Computed values

low-density a-InGaZnO4 (ρ = 5.53 g/cm³), Zn atom (bonded to 4 O; 3.34 Å from the defect) at an O vacancy holding one H (charge +1; as H on metal; the missing O was bonded to 1 Ga and 2 Zn; nearest metals Ga at 1.7 Å, Zn at 1.8 Å, Zn at 2.4 Å, Zn at 3.3 Å and Zn at 3.4 Å) by DFT-r2SCAN (remark: not checked against measurements; a learned potential made the glass; without the cell's charged background, about 0.2 eV higher per unit of positive charge; with the core hole its sign may differ) -> initial-state ΔBE(Zn 1s) vs. the Zn mean in the defect-free film 0.46 eV, Zn 1s BE shift (initial state only, same atom, defective minus pristine) 0.51 eV